{"formula": "ZnO:V (P63mc, [V] = 2.6×10²¹ cm⁻³, 6.25% of Zn sites)", "case": "periodic dopants in charge state q = 0, undoped lattice parameters from r2SCAN, w/o SOC", "xc": "LAK on r2SCAN geometries", "remark": "not checked against measurements", "percentage contribution of vanadium to the conduction band minimum (CBM) [%]": 2.1, "minority-minus-majority spin splitting of the conduction band minimum (CBM) [eV]": 0.034}
{"formula": "reaction AlH(CH3)2* → AlH(CH3)* + CH3* on Al/Ni-terminated NiAl(110) precovered with 2.4 dmap per nm²", "case": "1.64 nm² cell, dmap: 1-dimethylamino-2-propoxide", "xc": "rev-vdW-DF2", "remark": "this method missed its lab check on clean surfaces' barriers; the layer rearranges into a lower form than its reference; the layer has a lower arrangement that the search missed", "reverse barrier referenced to the products adsorbed separately [eV]": 1.05}
{"formula": "perovskite SrTiO3 with 1 Bi for Sr and 1 Sc for Ti in 8 formula units", "case": "one quasi-random cell, stress-free, space group R3, pseudocubic axes a ≤ b ≤ c", "xc": "r2SCAN+rVV10", "remark": "this method missed its lab check; the cell is polar, so this may be a frozen ferroelectric's response; omits the quantum motion that keeps real SrTiO3 non-polar", "a-axis soft-mode frequency [cm⁻¹]": 45, "soft-mode frequency along the b axis [cm⁻¹]": 45, "soft-mode wavenumber along c [cm⁻¹]": 45, "soft-mode fraction of the ionic dielectric constant along a": 0.23, "proportion of the ionic dielectric response along b arising from the soft phonon": 0.23, "relative contribution of the soft mode to the lattice dielectric constant along c": 0.23}
{"formula": "non-crystalline In-Zn oxide of metal composition In:Zn = 1:2", "case": "O atom (bonded to 2 In and 2 Zn; 3.38 Å from the defect) at an O vacancy holding one H (charge +1; as H on metal; the missing O was bonded to 3 Zn; nearest metals Zn at 1.7 Å, Zn at 1.8 Å, Zn at 2.7 Å, Zn at 2.9 Å and Zn at 3.2 Å)", "xc": "DFT-r2SCAN", "remark": "not checked against measurements; a learned potential made the glass; without the cell's charged background, about 0.2 eV higher per unit of positive charge; with the core hole its sign may differ", "initial-state chemical shift of the O 1s binding energy from its mean in the defect-free film [eV]": 0.35, "O 1s binding energy shift in the initial-state approximation, relative to the same atom without the defect [eV]": 0.01}
{"formula": "rutile stannic oxide", "sg": "No. 136", "case": "rhodium replacing tin, charge +1, spin 1, about D2h symmetry, nucleus: Sn with 6 O at 2.06 to 2.07 Å, 4.77 Å from the atom with the most spin, mean of 4 alike", "xc": "DFT-HSE06", "remark": "the isotropic part lacks core polarization", "smallest-magnitude ¹¹⁹Sn A-tensor principal component [MHz]": 1.83, "¹¹⁹Sn HFC tensor principal value (second largest in magnitude) [MHz]": 2.54, "largest-magnitude principal value of the ¹¹⁹Sn hyperfine tensor [MHz]": 2.57}
{"formula": "gaseous N,N'-dimethylacetamidine (HMe-amd)", "case": "C atom (bonded to 3 H and N; the lower in binding energy of 2 such), isolated molecule", "xc": "CCSD(T) with a fixed core hole on r2SCAN+rVV10 geometries", "XPS chemical shift of C 1s vs. C bonded to 4 H in CH4(g) [eV]": 0.07}
{"formula": "Hf0.5Zr0.5O2:Ba (3.12 cat%) in the monoclinic P21/c phase with compensating V_O on 1.56% of sites", "case": "in-plane lattice fixed to the polar phase's (001) plane at +3% biaxial strain, most stable orientation of this phase, one Zr16Hf15BaO63 special quasirandom structure", "xc": "r2SCAN+rVV10", "average bond distance of Hf to its bonded neighbors [Å]": 2.126}
{"formula": "third transition state in the aqueous cleavage of the Si-H bond of Si(OSiH3)(SiH3)2-H (a cluster model of silicon's native oxide) by water (helped by H3PO4)", "case": "3 further explicit waters, etchant at 1 mol/L, associative path; at this point: Si-H breaks and 2 H transfers", "xc": "ωB97M-V/SMD//B3LYP-D4", "Wiberg bond index of the Si–H bond to the leaving group": 0.41, "q_IAO(central Si) [e]": 0.87, "IAO charge on the leaving H [e]": -0.31}
{"formula": "c-indium sesquioxide", "case": "titanium replacing indium next to silicon replacing indium, charge +2, C1 symmetry, local vibrational mode: the 3rd highest of 5 found about its light atoms", "xc": "DFT-r2SCAN", "remark": "its lab check passed, but had no case like this", "harmonic vibrational frequency shift on substituting ³⁰Si for the defect's ²⁸Si [cm⁻¹]": -10.8, "Δω_harm (¹⁶O → ¹⁸O at an O site 1.69 Å from the defect Si) [cm⁻¹]": -9.2}
{"formula": "the reaction Cu(P(CH3)3)(Cp)* + H* → Cu(P(CH3)3)* + CpH* on Al/Cu-terminated θ-CuAl2(101)", "xc": "harmonic transition-state theory on optB88-vdW//rev-vdW-DF2", "remark": "the same calculation in rev-vdW-DF2 missed its lab check on barriers; only an estimate, as no saddle converged", "base-10 logarithm of the per-site reverse rate constant in s⁻¹ at 300 °C and unit coverages": 4.7}
{"formula": "trimolybdenum silicide", "sg": "No. 223", "case": "ruthenium replacing silicon", "xc": "optB86b-vdW on r2SCAN geometries", "remark": "not checked against measurements", "dissolution energy of Ru with elemental bulk Ru and Si as reference states [eV]": 1.72}
{"formula": "second transition state in the aqueous cleavage of the Si-Si bond of SiH(OH)-SiH2 in the ring SiH(OH)(SiH2)5 (a cluster model of amorphous silicon) by HF2⁻", "case": "3 further explicit waters, etchant at 1 mol/L, associative path; at this point: Si-Si breaks", "xc": "B3LYP-D4/C-PCM", "interatomic distance r(Si-Si) for the bond to the departing group [Å]": 3.400, "imaginary frequency (absolute value) [cm⁻¹]": 34}
{"formula": "the gas-phase oxidative addition Rh(C2H4)(acac) + CH4 → RhH(C2H4)(acac)(CH3)", "case": "acac: acetylacetonate", "xc": "ωB97M-V//ωB97X-D3(BJ)", "remark": "this method missed its lab check on transition metals' reaction enthalpies", "reaction enthalpy ΔHr (298 K) [kJ/mol]": -4.9, "reaction free energy ΔG at 100 °C and 1 bar [kJ/mol]": 46.2, "reaction free energy ΔG at 200 °C and 1 bar [kJ/mol]": 59.8, "reaction free energy ΔG at 300 °C and 1 bar [kJ/mol]": 73.2, "reaction free energy ΔG at 400 °C and 1 bar [kJ/mol]": 86.4}
{"formula": "alpha-quartz germanium oxide", "case": "phosphorus replacing germanium next to hafnium replacing germanium, charge 0, spin 1/2, about C1 symmetry, nucleus: O with 2 Ge at 1.73 to 1.79 Å, 1.79 Å from the atom with the most spin, the higher in isotropic coupling's size of 2 such", "xc": "r2SCAN on HSE06 geometries", "remark": "this charge is never the stable one; in a test radical the isotropic part was over 25% off the all-electron value", "isotropic ¹⁷O hyperfine constant A_iso [MHz]": -130, "anisotropic ¹⁷O hyperfine coupling constant b (A∥ = a + 2b) [MHz]": -11.3}
{"formula": "parallel bilayer MoSi2N4 at the midpoint between the AbBcBbA BcCaCcB and AbBcBbA CaAbAaC stackings", "case": "2 GPa pressure applied perpendicular to the layers, first letter is the lowest site, anion sites in capitals", "xc": "HSE06-D3(BJ) on r2SCAN+rVV10 geometries", "remark": "not checked against measurements; sensitive to the layer spacing, which this method didn't relax", "energy (enthalpy) relative to AbBcBbA BcCaCcB stacking [meV per unit cell]": 24.56}
{"formula": "an Al vacancy near the interface of SiO2 on the polar faces of Al0.25Ga0.75N", "case": "1.4 Å into the Al0.25Ga0.75N from interface 2, the N face, (000-1), of Al0.25Ga0.75N against SiO2, at a site bonded to 4 N", "xc": "DFT-r2SCAN", "remark": "one site in one model; the defect moves or rebonds away from this site; includes a wider rearrangement of the stack; the same calculation in HSE06 missed its lab check", "trap energy ET − EV for the +1/0 transition, with respect to the Al0.25Ga0.75N valence band [eV]": 1.46, "trap energy ET − EV for the 0/-1 transition, with respect to the Al0.25Ga0.75N valence band [eV]": 0.98}
{"formula": "Si(OEt)4 adsorbed on GaN(0001), with OH on three in four of the top Ga atoms and H2O on the rest", "case": "non-dissociative adsorption, θ = 0.95 nm⁻²", "xc": "r2SCAN+rVV10", "remark": "not checked against measurements; the slab has an unscreened polarization field; the surface is metastable, as it has a lower form", "E_ads (negative for stable adsorption) [eV]": -1.08}
{"formula": "silicon", "sg": "No. 227", "case": "decohesion at a (111) layer of germanium atoms substituting for silicon, germanium sheet concentration 3.9/nm², equivalent to 1 in every 2 primitive planar cells, neutral supercell, to be split at an interlayer distance of 2.36 Å, Ge in the still intact crystal", "xc": "DFT-r2SCAN", "Bader charge on Ge [e]": -0.41, "minimum Ge-Si distance [Å]": 2.381, "elongation along the sheet normal [Å]": 0.04}
{"formula": "HfZrO4", "sg": "Pc", "case": "Mg on Hf's site next to W on Hf's site, polar orthorhombic phase, Hf and Zr in alternate (001) planes, charge -1, spin 1/2, about C1 symmetry, nucleus: Mg with 6 O at 2.07 to 2.26 Å, part of the defect, 3.64 Å from the atom with the most spin", "xc": "PBEsol on HSE06 geometries", "remark": "the sign means little, as η is near 1", "²⁵Mg quadrupolar coupling constant CQ [MHz]": -4.46}
{"formula": "single H substituting for one O in amorphous In–Si oxide of composition In:Si = 14:1", "case": "q = +1, d(H–In) = 1.81 Å, 1.99 Å, d_min(H···O) = 2.68 Å", "xc": "DFT-r2SCAN", "remark": "a learned potential made the glass; this method's wavenumbers just missed their lab check", "highest harmonic wavenumber of H [cm⁻¹]": 1579, "Bader charge of H [e]": -0.43}
{"formula": "amorphous Ta2O5 with a surface OH density of 4.7 nm⁻²", "case": "reaction O-AlMe2* + H2O → O-AlMe(OH)* + CH4 (co-reactant's ligand exchange; following O-H* + AlMe3 → O-AlMe2* + CH4; the grafted Al is bonded to one O and one OH of the surface), 1.27 nm² supercell", "xc": "transition-state theory on RPBE//r2SCAN+rVV10", "remark": "r2SCAN+rVV10 missed its lab check on barriers; a lower path may exist; one patch of a glass that a learned potential made", "log10 of the barrier-crossing rate in s⁻¹ per vacant site from the gas phase at 100 °C and 1 Torr": -8.8, "log10 of the barrier-crossing rate in s⁻¹ per vacant site from the gas phase at 200 °C and 1 Torr": -6.8, "log10 of the barrier-crossing rate in s⁻¹ per vacant site from the gas phase at 300 °C and 1 Torr": -5.4, "log10 of the barrier-crossing rate in s⁻¹ per vacant site from the gas phase at 400 °C and 1 Torr": -4.4, "log10 of the rate constant (s⁻¹) for reaction from the adsorbed state at 100 °C": -0.2, "log10 of the rate constant (s⁻¹) for reaction from the adsorbed state at 200 °C": 2.4}
{"formula": "non-crystalline In-Zn oxide of metal composition In:Zn = 1:3", "case": "O atom (bonded to 1 In and 3 Zn; 2.94 Å from the defect) at an O vacancy with one H 3.4 Å away (charge -1; as H on metal; the missing O was bonded to 3 In and 1 Zn; the metals nearest to the vacant site are In at 1.7 Å, Zn at 2.0 Å, Zn at 2.2 Å, Zn at 2.7 Å and Zn at 3.0 Å)", "xc": "LAK on r2SCAN geometries", "remark": "such values missed their lab check; a learned potential made the glass; it may ionize in a larger cell; metals trap two of the electrons, and in HSE06 such forms are almost never as stable as charge +1", "nuclear quadrupole coupling constant C_Q of ¹⁷O [MHz]": 3.89}
{"formula": "zircon-type hafnium orthosilicate", "case": "tantalum at an interstitial site", "xc": "DFT-HSE06", "remark": "a lower state may be missing; spin-orbit coupling matters here, and is left out; less sure for a partly filled d or f shell; the host's gap may be too narrow; this method missed its lab check", "E(+/−) - E_VBM [eV]": 5.28, "E_CBM - E(+/−) [eV]": 1.97, "E(−/2−) - E_VBM [eV]": 6.28, "E_CBM - E(−/2−) [eV]": 0.96, "E(4−/5−) - E_VBM [eV]": 6.57, "E_CBM - E(4−/5−) [eV]": 0.67}
{"formula": "H at an interstitial site in low-density amorphous InGaZnO4, ρ = 5.53 g cm⁻³", "case": "168-atom supercell, sample 2", "xc": "HSE06 (relaxed in HSE06) + transition-state theory with r2SCAN prefactors", "remark": "a learned potential made the glass; the activation energy is too high, to judge by measurements", "activation energy for defect diffusion (charge +1, 100–400 °C) [eV]": 1.20, "base-10 logarithm of the diffusivity prefactor D0 in cm²/s in the +1 charge state, 100–400 °C": -2.1}
{"formula": "P42/nmc tetragonal Hf0.5Zr0.5O2 containing 12.5% yttrium and 6.25% molybdenum on the metal sites", "case": "cell and ions relaxed to zero stress, single Hf13Zr13Y4Mo2O64 SQS cell", "xc": "r2SCAN+rVV10", "remark": "the tetragonal cell is distorted, and is tetragonal only on average", "ECN of Mo": 4.3, "average bond distance of Mo to its bonded neighbors [Å]": 1.822, "ECN of O": 3.2, "average bond distance of O to its bonded neighbors [Å]": 2.122}
{"formula": "ZrO2 + 12.5 at.% Gd (cation basis), orthorhombic Pbca, antipolar, with 3.12% of O sites empty to balance the dopant charge", "case": "in-plane lattice fixed to the polar phase's (111) plane at +2% biaxial strain, most stable orientation of this phase, one Zr28Gd4O62 special quasirandom structure", "xc": "r2SCAN+rVV10", "remark": "not checked against measurements; the polar phase is strongly distorted; a more distorted form of the stress-free polar phase is lower", "total energy relative to the ferroelectric orthorhombic (Pca2_1) film [meV per formula unit]": -22.1}
{"formula": "4H-silicon carbide", "case": "aluminum replacing silicon next to aluminum replacing silicon, 4H polytype, charge 0, spin 1, on the quasi-cubic site of Si and the quasi-cubic site of Si, about Cs symmetry, nucleus: C with 3 Si at 1.85 to 1.86 Å and 1 Al at 2.00 Å, 3.15 Å from the atom with the most spin, mean of 2 alike", "xc": "DFT-HSE06", "remark": "the ground state is unsure; probably depends on the cell's size", "principal ¹³C hyperfine coupling constant of smallest magnitude [MHz]": 0.13, "principal ¹³C hyperfine coupling constant of intermediate magnitude [MHz]": 3.32, "principal ¹³C hyperfine coupling constant of largest magnitude [MHz]": 20.2, "core spin-polarisation contribution to the ¹³C Fermi contact term [MHz]": -8.83}
{"formula": "amorphous In-Ga oxide (In:Ga = 1:2)", "case": "O atom (bonded to 2 In and 1 Ga; 2.75 Å from the defect) at an O vacancy holding one H (charge +1; as H on metal; the missing O was bonded to 2 In and 1 Ga; nearest metals Ga at 1.7 Å, In at 2.1 Å, In at 2.3 Å, Ga at 3.4 Å and Ga at 3.5 Å)", "xc": "DFT-r2SCAN", "remark": "not checked against measurements; a learned potential made the glass; without the cell's charged background, about 0.2 eV higher per unit of positive charge; with the core hole its sign may differ", "initial-state chemical shift of the O 1s binding energy from its mean in the defect-free film [eV]": -0.01, "O 1s binding energy shift in the initial-state approximation, relative to the same atom without the defect [eV]": 0.18}
{"formula": "amorphous Al2O3 with an OH coverage of 7.2 nm⁻²", "case": "etch step *Al + *OH + HF(g) + NH3(g) → *Al-F + H2O(g) + NH3(g) (HF turning OH into H2O, with NH3 as the proton's relay), 1.11 nm² surface cell", "xc": "rev-vdW-DF2//r2SCAN+rVV10", "remark": "not checked against measurements; a barrierless path may exist; one patch of a glass that a learned potential made; the surface is metastable, as it has a lower form", "reverse reaction barrier with an intermediate as the initial state [eV]": 0.41}
{"formula": "one Sb atom filling a single Ti vacancy 0.8 Å beneath the Si/Ti-terminated (210) facet of TiSi", "case": "b < c < a setting, Sb moves off the lattice site on relaxation", "xc": "BEEF-vdW on rescaled rev-vdW-DF2 geometries", "remark": "the same calculation in rev-vdW-DF2 missed its lab check on pure metals", "E_subst for Sb replacing Ti, with μ(Sb) = E(SbH3, gas) − (3/2)E(H2, gas) and μ(Ti) = E(solid Ti) per atom [eV]": 0.95, "segregation energy relative to the equivalent site 5.1 Å below the surface (negative if this site is favored) [eV]": -2.72}
{"formula": "non-crystalline Ga-Zn oxide of metal composition Ga:Zn = 5:1", "case": "13 O atoms (those within 4 Å of the defect) at an O vacancy (charge 0; the missing O was bonded to 3 Ga; nearest metals Ga at 1.5 Å, Ga at 1.6 Å, Ga at 2.1 Å, Ga at 3.6 Å and Ga at 3.7 Å)", "xc": "DFT-r2SCAN", "remark": "not checked against measurements; a learned potential made the glass", "average initial-state O 1s core-level binding energy shift relative to the same atoms in the defect-free structure [eV]": -0.03}
{"formula": "reaction step Ta(CH3O)5(NH3)(ad) → Ta(CH3OH)(CH3O)4(NH2)(ad) over ε-TaN(10-11) with nitrogen termination", "xc": "RPBE//rev-vdW-DF2", "remark": "this method puts whole depositions too far uphill", "energy change of the surface reaction, each species adsorbed on its own [eV]": 0.35}